DFT results

With r2SCAN+rVV10, we obtain for a surface O atom (bonded to H and Si, and to Zr of the adsorbate; level with the adsorbate-free surface's top heavy atom) beside the adsorbed product of the step O-ZrCl3* + H2O → O-ZrCl2(OH)* + HCl (earlier: ZrCl4 binds at O-H and loses Cl as HCl) on α-cristobalite SiO2 (101) with silanol number αOH = 4.9 nm⁻² (single silanols) (surface concentration Γ = 0.61 nm⁻²) (remark: the product may have lower forms) an O–H bond length of 0.96 Å, an O–Si bond length of 1.65 Å and a bond length between surface O and adsorbate Zr of 2.47 Å.